Sr2BeAs2 (space group Cmc21) by r²SCAN+SOC → density of electronic states g(E) within roughly 0.4 eV on either side of the Fermi level 0.058 states/eV per atom
Ti4Bi2Sb5As (space group Amm2), -1.2% biaxial strain in the (010) plane by GGA-PBEsol → density of electronic states g(E) within roughly 0.4 eV on either side of the Fermi level 0.448 states/eV per atom, strain-induced change in total energy 3.883 meV per atom, mean in-plane stress (negative in compression) -2.490 GPa
Y4HfZrZn6 (space group C2/m) by r²SCAN+SOC → density of electronic states g(E) within roughly 0.4 eV on either side of the Fermi level 0.814 states/eV per atom
Sn (space group Cmce, orthorhombic) by GGA-PBEsol → density of electronic states g(E) within roughly 0.4 eV on either side of the Fermi level 0.548 states/eV per atom, highest Γ-point phonon frequency of the simulation cell 118.4 1/cm
In2Sc3P3N2 (space group C2/m) by r²SCAN → density of electronic states g(E) within roughly 0.4 eV on either side of the Fermi level 0.139 states/eV per atom
PtSi2 (space group Cmce, orthorhombic), lattice fixed to that of NiSi2 by r²SCAN+SOC → density of electronic states g(E) within roughly 0.4 eV on either side of the Fermi level 0.205 states/eV per atom
Ta3HfV2C6 (space group P4mm, tetragonal) by WC → density of electronic states g(E) within roughly 0.4 eV on either side of the Fermi level 0.463 states/eV per atom
LaSc2Al3N6 (space group P3m1, trigonal), lattice fixed to that of YSc2Al3N6 by LAK → density of electronic states g(E) within roughly 0.4 eV on either side of the Fermi level 0.118 states/eV per atom
TiCo3Al2 (space group P4/mmm, tetragonal) by optB88-vdW → density of electronic states g(E) within roughly 0.4 eV on either side of the Fermi level 0.661 states/eV per atom, spin polarisation in the vicinity of the Fermi level 16.77 %, highest spin magnetic moment among all atomic sites 0.428 μB
TaNbB4 (space group Pmmm, orthorhombic), 1/1 superlattice by r²SCAN+rVV10 → density of electronic states g(E) within roughly 0.4 eV on either side of the Fermi level 0.316 states/eV per atom
Hf2ZrIr6Pt3 (space group C2/m, monoclinic), (001) in-plane biaxial strain of +1.5%, no out-of-plane cell relaxation by HSE → density of electronic states g(E) within roughly 0.4 eV on either side of the Fermi level 0.342 states/eV per atom, strain-induced change in total energy 14.91 meV per atom, mean in-plane stress (negative in compression) 9.874 GPa
Cu2HgGeTe3Se (space group Cm, monoclinic) by r²SCAN → density of electronic states g(E) within roughly 0.4 eV on either side of the Fermi level 0.123 states/eV per atom, highest Γ-point phonon frequency of the simulation cell 235.1 1/cm